Computed values

Formula; System; Theory; Remark; Energy penalty for substitutional occupancy by W relative to its most stable state there [eV]
W diffusion along the coincidence interface of Ru(0001) with Ti(0001); matched at 16:13 surface cells, rotated by 13.9°, Ti strained by 2.2% and 2.2%; RPBE; "the same calculation in r2SCAN missed its lab check; an idealized interface"; 0.00